First-principles data

compound	space group	system	theory	calculated smallest direct gap [eV]	measured
chalcopyrite CuGaSe2	I-42d	-	LC-ωPBE+SOC	5.725	band gap = 1.6 eV
orthorhombic Al3Ga2PAs4	Imm2	at 2 GPa	HSE06 hybrid DFT	2.069	-